Simulation summary

At the PBE level, ordered HfS1.5Se0.5 in P3m1 (remark: doubtful: it includes the strain energy of another functional's geometry) shows a formation energy of -1.58 eV atom⁻¹.
At the MACE-MPA-0 (machine-learned potential) level, CdCo6Ge6 in P6/mmm shows a formation energy of -0.10 eV atom⁻¹.
According to PBE, MnZnTe2 in P-6m2 has a formation energy of -0.08 eV atom⁻¹.
According to PBE, TiCrN in Cmmm has a formation energy of -0.87 eV atom⁻¹.
According to rev-vdW-DF2, NbMoSeTe3 in P3m1 has a formation energy of -0.41 eV atom⁻¹.
According to PBEsol, Te2MoO9 in Cmmm (remark: doubtful: it includes the strain energy of another functional's geometry) has a formation energy of -1.22 eV atom⁻¹.
According to LDA, InAuSb2 in P3m1 has a formation energy of 0.09 eV atom⁻¹.
At the SevenNet-0 (machine-learned potential) level, Al3Cu5 in P2/m shows a formation energy of -0.22 eV atom⁻¹.
According to LDA, Y6ScInN8 in C2/m (remark: doubtful: it includes the strain energy of another functional's geometry) has a formation energy of -1.89 eV atom⁻¹.
At the MACE-MPA-0 (machine-learned potential) level, Ba2InSbTe5 in Cmc2_1 shows a formation energy of -0.96 eV atom⁻¹.
At the PET-OMat-S (machine-learned potential) level, Si7C3Ge4 in R3m shows a formation energy of 0.32 eV atom⁻¹.
At the r2SCAN level, RbYOTe in Pmm2 shows a formation energy of -2.01 eV atom⁻¹.